Simulation summary

orthorhombic Sr₂Pt₆GeP (Pmmn, #59)
functional: r2SCAN meta-GGA
formation enthalpy: -0.84 eV/atom

trigonal LuFePoO₆ (P3̄1c, #163)
functional: r2SCAN+U
NN Fe–O separation: 2.03 angstrom
NN Po–O separation: 2.04 angstrom
NN Lu–O separation: 2.25 angstrom